DFT results

Formula, Case, Functional, Remark, "Molecular adsorption energy, E(surface + molecule) − E(surface) − E(molecule) [eV]"
m-HfO2(-111) with surface chlorine in both bridging (6.9 nm⁻²) and terminal (2.3 nm⁻²) positions, "MoF6 adsorbed, 1.31 nm² of surface per supercell", r2SCAN+rVV10, not checked against measurements; includes the strain of a crowded layer, -0.33
Cu(111) (clean surface), "tricarbonyl(trimethylenemethane)ruthenium adsorbed on a full inhibitor layer of isopropanol (bound by iPrOH → C3H7O* + ½ H2; 3.4 per nm²), 1.48 nm² of surface per supercell", r2SCAN+rVV10, not checked against measurements, -0.50
clean TiN(100), "Mo(CO)6 adsorbed on a full inhibitor layer of ethanol (bound by EtOH → C2H5O* + ½ H2; 6.7 per nm²), less one molecule per cell,, 1.78 nm² of surface per supercell", optB88-vdW//r2SCAN+rVV10, not checked against measurements, -0.71
Ru(0001) (clean surface), "dicarbonyl(cyclopentadienyl)cobalt adsorbed on a full inhibitor layer of acetic acid (bound by AcOH → C2H3O2* + ½ H2; 7.6 per nm²), less one molecule per cell,, 1.57 nm² of surface per supercell", rev-vdW-DF2//r2SCAN+rVV10, not checked against measurements, -0.42
a-SiO2 with a surface OH coverage of 4.1 per nm², "MoCl5 adsorbed on a full inhibitor layer of phenol (bound by phenol + OH* → C6H5O* + H2O; 4.1 per nm²), 1.45 nm² of surface per supercell", rev-vdW-DF2//r2SCAN+rVV10, not checked against measurements; one patch of a glass that a learned potential made; the slab has a lower form, -0.61
"amorphous WO3 with a surface OH density of 4.1 per nm², a proxy for native tungsten oxide, with the product of O-H* + MoOF4 → O-MoOF3* + HF in place", "H2 adsorbed, 1.46 nm² of surface per supercell", optB88-vdW//r2SCAN+rVV10, not checked against measurements; one patch of a glass that a learned potential made; the precursor's own reaction is doubtful, -0.18
W(110) (clean surface), "HfCl4 adsorbed on a full inhibitor layer of benzoic acid (bound by PhCOOH → C7H5O2* + ½ H2; 2.0 per nm²), 1.48 nm² of surface per supercell", rev-vdW-DF2//r2SCAN+rVV10, "not checked against measurements; the inhibitors move aside, over an unknown barrier", -0.68
"amorphous Si3N4 with 4.3 NH2 and 4.3 NH per nm², carrying the product of N-H* + MoO2(acac)2 → N-MoO2(acac)* + Hacac", "H2 adsorbed, 2.33 nm² of surface per supercell", ωB97M-V//r2SCAN+rVV10, not checked against measurements; one patch of a glass that a learned potential made; the precursor's own reaction is doubtful; the reference surface relaxed to a lower form; the slab has a lower form, -0.07
amorphous Al2O3 with 7.2 F per nm², "bis(ethylcyclopentadienyl)ruthenium adsorbed on a full inhibitor layer of aniline (bound by aniline → aniline*; 0.9 per nm²), 1.11 nm² cell", r2SCAN+rVV10, not checked against measurements; one patch of a glass that a learned potential made; the slab has a lower form, -0.90